crystal & symmetry & theory & remark & excess enthalpy over a mechanical mixture of R3 ScIn3O6 and R3 ScAl3O6 [meV per atom] \\
\hline
ScAlIn2O6 & R3 & r2SCAN0 & doubtful: it includes the strain energy of another functional's geometry & 35.34 \\
ordered ScAl1.5In1.5O6 & R3, no. 146 & DFT (PBEsol) & - & 37.45 \\